Simulation summary

gas-phase reaction Cu(OtBu) → Cu + OtBu by a collision-limit estimate on CCSD(T)//PBE0-D3(BJ) (remark: not checked against measurements; the program warned about an electronic state) => log10 k∞ (s⁻¹), upper bound, 200 °C -14.7, log10 k∞ (s⁻¹), upper bound, 300 °C -9.3, log10 k∞ (s⁻¹), upper bound, 400 °C -5.4
gas-phase reaction Ir(iPr-amd)(CO)2 → Ir(iPr-amd)(CO) + CO, iPr-amd: N,N'-diisopropylacetamidinato by a collision-limit estimate on CCSD(T)//PBE0-D3(BJ) (remark: not checked against measurements) => log10 k∞ (s⁻¹), upper bound, 400 °C -2.7
gas-phase reaction Cu(C5Me5)2 → Cu(C5Me5) + C5Me5 by a collision-limit estimate on ωB97M(2)//PBE0-D3(BJ) (remark: not checked against measurements; the functionals disagree widely) => log10 k∞ (s⁻¹), upper bound, 200 °C -7.5, log10 k∞ (s⁻¹), upper bound, 300 °C -2.8, log10 k∞ (s⁻¹), upper bound, 400 °C 0.5
the gas-phase reaction Li(C5Me5) → Li + C5Me5 by a collision-limit estimate on ωB97M-V//PBE0-D3(BJ) (remark: not checked against measurements) => log10 k∞ (s⁻¹), upper bound, 200 °C -17.1, log10 k∞ (s⁻¹), upper bound, 300 °C -11.1, log10 k∞ (s⁻¹), upper bound, 400 °C -6.9
gas-phase reaction TiCpCl3 → TiCpCl2 + Cl by a collision-limit estimate on ωB97M(2)//PBE0-D3(BJ) (remark: not checked against measurements) => log10 k∞ (s⁻¹), upper bound, 200 °C -22.5, log10 k∞ (s⁻¹), upper bound, 300 °C -15.7, log10 k∞ (s⁻¹), upper bound, 400 °C -10.8
the gas-phase reaction Pd(PF3)4 → Pd(PF3)3 + PF3 by a collision-limit estimate on r2SCAN-D4//PBE0-D3(BJ) (remark: not checked against measurements) => log10 k∞ (s⁻¹), upper bound, 200 °C 9.3, log10 k∞ (s⁻¹), upper bound, 300 °C 11.1, log10 k∞ (s⁻¹), upper bound, 400 °C 12.5
gas-phase reaction YMeCl2 → YCl2 + Me by a collision-limit estimate on ωB97M-V//PBE0-D3(BJ) (remark: not checked against measurements) => log10 k∞ (s⁻¹), upper bound, 200 °C -15.2, log10 k∞ (s⁻¹), upper bound, 300 °C -9.6, log10 k∞ (s⁻¹), upper bound, 400 °C -5.7
gas-phase reaction TiEt(OMe)3 → Ti(OMe)3 + Et by a collision-limit estimate on ωB97M(2)//PBE0-D3(BJ) (remark: not checked against measurements) => log10 k∞ (s⁻¹), upper bound, 200 °C -4.7, log10 k∞ (s⁻¹), upper bound, 300 °C -0.3, log10 k∞ (s⁻¹), upper bound, 400 °C 2.7
the gas-phase reaction AlMeCl2(thf) → AlMeCl2 + THF, thf: tetrahydrofuran by a collision-limit estimate on CCSD(T)//PBE0-D3(BJ) (remark: not checked against measurements) => log10 k∞ (s⁻¹), upper bound, 200 °C 4.5, log10 k∞ (s⁻¹), upper bound, 300 °C 7.0, log10 k∞ (s⁻¹), upper bound, 400 °C 8.8
gas-phase reaction [Sc(OMe)3]2 → 2 Sc(OMe)3 by a collision-limit estimate on PBE0-D3(BJ) (remark: not checked against measurements) => log10 k∞ (s⁻¹), upper bound, 200 °C -7.7, log10 k∞ (s⁻¹), upper bound, 300 °C -2.9, log10 k∞ (s⁻¹), upper bound, 400 °C 0.5
gas-phase reaction Mn(CF3)(CO)5 → Mn(CO)5 + CF3 by a collision-limit estimate on ωB97M(2)//PBE0-D3(BJ) (remark: not checked against measurements) => log10 k∞ (s⁻¹), upper bound, 200 °C -8.1, log10 k∞ (s⁻¹), upper bound, 300 °C -3.3, log10 k∞ (s⁻¹), upper bound, 400 °C 0.1
gas-phase reaction Ga(SiH3)Cl2 → Ga(SiH3)Cl + Cl by a collision-limit estimate on r2SCAN-D4//PBE0-D3(BJ) (remark: not checked against measurements) => log10 k∞ (s⁻¹), upper bound, 200 °C -28.2, log10 k∞ (s⁻¹), upper bound, 300 °C -20.3, log10 k∞ (s⁻¹), upper bound, 400 °C -14.7
the gas-phase reaction [LiMe]2 → 2 LiMe by a collision-limit estimate on r2SCAN-D4//PBE0-D3(BJ) (remark: not checked against measurements) => log10 k∞ (s⁻¹), upper bound, 200 °C -4.6, log10 k∞ (s⁻¹), upper bound, 300 °C -1.1, log10 k∞ (s⁻¹), upper bound, 400 °C 1.4
gas-phase reaction Ru(CO)4(CNMe) → Ru(CO)4 + CNMe, CNMe: methyl isocyanide by a collision-limit estimate on ωB97M-V//PBE0-D3(BJ) (remark: not checked against measurements) => log10 k∞ (s⁻¹), upper bound, 200 °C 1.6, log10 k∞ (s⁻¹), upper bound, 300 °C 4.5, log10 k∞ (s⁻¹), upper bound, 400 °C 6.6
the gas-phase reaction Ir(C5Me5)(chd) → Ir(C5Me5) + chd, chd: 1,3-cyclohexadiene by a collision-limit estimate on PBE0-D3(BJ) (remark: not checked against measurements) => log10 k∞ (s⁻¹), upper bound, 200 °C -29.4, log10 k∞ (s⁻¹), upper bound, 300 °C -20.6, log10 k∞ (s⁻¹), upper bound, 400 °C -14.4
gas-phase reaction GaMe2(iPr) → GaMe2 + iPr by a collision-limit estimate on PBE0-D3(BJ) (remark: not checked against measurements) => log10 k∞ (s⁻¹), upper bound, 400 °C -1.0
gas-phase reaction Ru(CO)4(PF3) → Ru(CO)4 + PF3 by a collision-limit estimate on PBE0-D3(BJ) (remark: not checked against measurements) => log10 k∞ (s⁻¹), upper bound, 200 °C 2.9, log10 k∞ (s⁻¹), upper bound, 300 °C 5.7, log10 k∞ (s⁻¹), upper bound, 400 °C 7.6
gas-phase reaction Ge(C5Me5)2 → Ge(C5Me5) + C5Me5 by a collision-limit estimate on PBE0-D3(BJ) (remark: not checked against measurements) => log10 k∞ (s⁻¹), upper bound, 200 °C -6.7, log10 k∞ (s⁻¹), upper bound, 300 °C -2.0, log10 k∞ (s⁻¹), upper bound, 400 °C 1.3
the gas-phase reaction [La(NHMe)3]2 → 2 La(NHMe)3 by a collision-limit estimate on CCSD(T)//PBE0-D3(BJ) (remark: not checked against measurements) => log10 k∞ (s⁻¹), upper bound, 300 °C -0.9, log10 k∞ (s⁻¹), upper bound, 400 °C 2.0
gas-phase reaction RhH(PF3)4 → RhH(PF3)3 + PF3 by a collision-limit estimate on r2SCAN-D4//PBE0-D3(BJ) (remark: not checked against measurements) => log10 k∞ (s⁻¹), upper bound, 200 °C 4.2, log10 k∞ (s⁻¹), upper bound, 300 °C 7.0, log10 k∞ (s⁻¹), upper bound, 400 °C 8.9
the gas-phase reaction RhCp(CO)(NCMe) → RhCp(CO) + MeCN, NCMe: acetonitrile by a collision-limit estimate on ωB97M(2)//PBE0-D3(BJ) (remark: not checked against measurements; a ground state's spin is unsure) => log10 k∞ (s⁻¹), upper bound, 200 °C 2.0
gas-phase reaction TiCl3(OMe) → TiCl2(OMe) + Cl by a collision-limit estimate on r2SCAN-D4//PBE0-D3(BJ) (remark: not checked against measurements) => log10 k∞ (s⁻¹), upper bound, 200 °C -28.5, log10 k∞ (s⁻¹), upper bound, 300 °C -20.5, log10 k∞ (s⁻¹), upper bound, 400 °C -14.8
gas-phase reaction InMe2(OtBu) → InMe(OtBu) + Me by a collision-limit estimate on CCSD(T)//PBE0-D3(BJ) (remark: not checked against measurements) => log10 k∞ (s⁻¹), upper bound, 400 °C -1.6
gas-phase reaction Al(SiH3)Cl2 → Al(SiH3)Cl + Cl by a collision-limit estimate on r2SCAN-D4//PBE0-D3(BJ) (remark: not checked against measurements) => log10 k∞ (s⁻¹), upper bound, 200 °C -35.7, log10 k∞ (s⁻¹), upper bound, 300 °C -26.5, log10 k∞ (s⁻¹), upper bound, 400 °C -20.0
the gas-phase reaction Ca(OMe)2 → Ca(OMe) + OMe by a collision-limit estimate on ωB97M-V//PBE0-D3(BJ) (remark: not checked against measurements) => log10 k∞ (s⁻¹), upper bound, 200 °C -27.0, log10 k∞ (s⁻¹), upper bound, 300 °C -19.3, log10 k∞ (s⁻¹), upper bound, 400 °C -13.9
gas-phase reaction W(PF3)5 → W(PF3)4 + PF3 by a collision-limit estimate on ωB97M-V//PBE0-D3(BJ) (remark: not checked against measurements) => log10 k∞ (s⁻¹), upper bound, 200 °C -1.8, log10 k∞ (s⁻¹), upper bound, 300 °C 1.8, log10 k∞ (s⁻¹), upper bound, 400 °C 4.4
gas-phase reaction Ti(NHtBu)(OMe)3 → Ti(OMe)3 + NHtBu by a collision-limit estimate on ωB97M-V//PBE0-D3(BJ) (remark: not checked against measurements) => log10 k∞ (s⁻¹), upper bound, 200 °C -13.3, log10 k∞ (s⁻¹), upper bound, 300 °C -7.3, log10 k∞ (s⁻¹), upper bound, 400 °C -3.2
gas-phase reaction TiCpH3 → TiCpH2 + H by a collision-limit estimate on ωB97M(2)//PBE0-D3(BJ) (remark: not checked against measurements) => log10 k∞ (s⁻¹), upper bound, 200 °C -9.4, log10 k∞ (s⁻¹), upper bound, 300 °C -4.8, log10 k∞ (s⁻¹), upper bound, 400 °C -1.6
gas-phase reaction In(Me-amd)3 → In(Me-amd)2 + Me-amd, Me-amd: N,N'-dimethylacetamidinato by a collision-limit estimate on PBE0-D3(BJ) (remark: not checked against measurements) => log10 k∞ (s⁻¹), upper bound, 200 °C -13.3, log10 k∞ (s⁻¹), upper bound, 300 °C -7.3, log10 k∞ (s⁻¹), upper bound, 400 °C -3.1
gas-phase reaction ReCp(CO)2(NCMe) → ReCp(CO)(NCMe) + CO, NCMe: acetonitrile by a collision-limit estimate on ωB97M-V//PBE0-D3(BJ) (remark: not checked against measurements; a ground state's spin is unsure) => log10 k∞ (s⁻¹), upper bound, 400 °C -2.4
gas-phase reaction LaCp2(nPr) → LaCp2 + nPr by a collision-limit estimate on CCSD(T)//PBE0-D3(BJ) (remark: not checked against measurements; a large T1 diagnostic) => log10 k∞ (s⁻¹), upper bound, 200 °C -9.4, log10 k∞ (s⁻¹), upper bound, 300 °C -4.2, log10 k∞ (s⁻¹), upper bound, 400 °C -0.5
gas-phase reaction Mn(SiH3)(CO)5 → Mn(SiH3)(CO)4 + CO by a collision-limit estimate on CCSD(T)//PBE0-D3(BJ) (remark: not checked against measurements; a large T1 diagnostic) => log10 k∞ (s⁻¹), upper bound, 200 °C -2.6, log10 k∞ (s⁻¹), upper bound, 300 °C 1.1, log10 k∞ (s⁻¹), upper bound, 400 °C 3.7